Calculated properties

Calculations on the (001) surface of Mn₂Pt₆Ni (Fmmm, No. 69) (17.4 Å film) with LDA (remark: not the ground state) yield a net magnetic moment of 0.88 μB/atom.
Calculations on the (101̄0) surface of Fe₆SiGe₂ (P6̄2m, No. 189) (5.6 Å film) with r²SCAN yield a net magnetic moment of 1.68 μB/atom.